Calculated properties

Calculations on the etch step (*O)2Si(OH)2 + H2O(g) → (*O)Si(OH)3 + *OH (H2O breaking the Si-O back bond; once the site has reacted with 1 H2O) on amorphous SiO2 with a surface OH concentration of 4.1 × 10¹⁴ cm⁻² (scission of the 1.63 Å bond at the Si with starting Si-O bonds of 1.62, 1.63, 1.63 and 1.64 Å, in-plane cell area 1.45 nm²) with HSE06-D3(BJ)//r2SCAN+rVV10 with a CCSD(T) cluster correction (remark: not checked against measurements; one patch of a glass that a learned potential made; one site of one small amorphous model; the surface is metastable, as it has a lower form) yield a pre-reaction adsorption energy (negative = favorable) of -0.72 eV and a product energy minus the sum of the isolated reactant energies of -0.38 eV.